{"compound": "the gas-phase ligand exchange WO2Cl2 + Al(C2H5)3 → WO2(C2H5)Cl + Al(C2H5)2Cl", "method": "PBE0-D3(BJ)//ωB97X-D3(BJ)", "remark": "not checked against measurements", "heat of reaction ΔH at 298 K [kJ mol⁻¹]": -66.3}